HSE predicts that Se<sub>As</sub>-O<sub>As</sub> in gallium(III) arsenide (charge state +1, total spin 1/2, point group approx. Cs) (remark: this charge is never the stable one) has a combined contribution of all arsenic atoms to the net spin magnetisation of 0.29 electrons, a combined contribution of all gallium atoms to the net spin magnetisation of 0.57 electrons, a combined contribution of all oxygen atoms to the net spin magnetisation of 0.08 electrons and a combined contribution of all selenium atoms to the net spin magnetisation of 0.05 electrons.